DFT results

Calculations on the ZrCu₄Ag(100) surface (space group F4̄3m) (top layer half a layer of Ag, then 2 Cu) with r2SCAN yield a surface energy per unit area of 1.76 J m⁻².
Calculations on the CrB-type YSi(110) surface (top layer Y, then Si) with r2SCAN yield a surface energy per unit area of 1.75 J m⁻².
Calculations on the BaMgZn₂Al(112) surface (space group I4̄m2) (top layer Zn, then BaMgAl) with r2SCAN yield a surface energy per unit area of 0.69 J m⁻².
Calculations on the Y₂SnSe₄(201̄) surface (space group C2/m) (top layer Se, then Y) with r2SCAN+rVV10 yield a surface energy per unit area of 0.52 J m⁻².
Calculations on the (100) surface of HoHg (space group Pm-3m) (ending in half a plane of Hg over Ho) with r2SCAN yield a surface energy per unit area of 1.35 J m⁻².
Calculations on the TaIr₂Ge₂(100) surface (space group Pnnm) (top layer Ge, then Ir) with r2SCAN yield a surface energy per unit area of 2.05 J m⁻².
With r2SCAN, we obtain for the In₂Si₂O₇(110) surface (space group Fd3̄m) (top layer half a layer of InSi, then 2 O) a surface energy per unit area of 1.89 J m⁻².
Calculations on the Sr₂MgWO₆(111) surface (space group Fm3̄m) (top layer half a layer of Mg, then SrO₃) with r2SCAN yield a surface energy per unit area of 1.44 J m⁻².
With r2SCAN, we obtain for the Nb₃Ga₂(100) surface (space group P4/mbm) (top layer half a layer of Nb, then Ga) a surface energy per unit area of 2.40 J m⁻².
With r2SCAN, we obtain for the YAlS₃(100) surface (space group Pnma) (top layer 2 S, then Y) a surface energy per unit area of 0.71 J m⁻².
Calculations on the AgVTeO₅(010) surface (space group P2₁/c) (top layer Ag (out of AgO), then O (out of AgO), O, V, O, Te, O and O) with r2SCAN yield a surface energy per unit area of 0.38 J m⁻².
Calculations on the ZrNbC₂(0001) surface (space group R3̄m) (top layer half a layer of Zr, then C) with r2SCAN yield a surface energy per unit area of 3.70 J m⁻².
Calculations on the (100) surface of CaIrO3 (space group Cmcm) (ending in CaIrO3 over CaIrO3) with r2SCAN yield a surface energy per unit area of 2.13 J m⁻².
With r2SCAN, we obtain for the MnCoGa₂(001) surface (space group P4/mmm) (top layer half a layer of Mn, then Ga) a surface energy per unit area of 1.60 J m⁻².
Calculations on the Nb₂Al(001) surface (space group P4₂/mnm) (top layer half a layer of Nb, then Nb₆Al₅) with r2SCAN yield a surface energy per unit area of 2.38 J m⁻².
With r2SCAN, we obtain for the beta-TiFeH(101) surface (space group Pmma) (top layer half a layer of Ti₂H, then Fe) a surface energy per unit area of 2.49 J m⁻².